Simulation summary

Au2Cu2InSn [No. 107] by DFT (LDA) (remark: doubtful: it includes the strain energy of another functional's geometry) => formation energy -0.13 eV/atom
Ti3ZrCrN5 [Cm] by PET-OMat-S (machine-learned potential) => formation energy -1.47 eV/atom
LaLuZr2O7 [No. 74] by r2SCAN+rVV10 => formation energy -3.81 eV/atom
1T-HfS2 [P-3m1] by r2SCAN+D3(BJ) => formation energy -1.90 eV/atom
rock salt columbium carbide [No. 225] by RPBE (remark: doubtful: it includes the strain energy of another functional's geometry) => formation energy -0.60 eV/atom [observed: formation enthalpy -33.6 kcal/mol (NaCl type, 298 K)]
Ga3AlN4 [Pm] by PET-OMAD-S (machine-learned potential) => formation energy -0.83 eV/atom
RhCuAl4 [No. 97] by DFT-PBE (remark: doubtful: it includes the strain energy of another functional's geometry) => formation energy -0.41 eV/atom
ZrTaNbGa9 [No. 8] by PET-OMat-S (machine-learned potential) => formation energy -0.30 eV/atom
KTlAg6Se4 [No. 8] by LAK => formation energy -0.40 eV/atom
IrPt2Pd2Ni3Si4 [No. 6] by DFT-PBE => formation energy -0.58 eV/atom
Co4Ni3PtB4 [Amm2] by PET-OMat-S (machine-learned potential) => formation energy -0.21 eV/atom
Cr2Ti2HfZrN6 [No. 5] by DFT-PBE => formation energy -1.29 eV/atom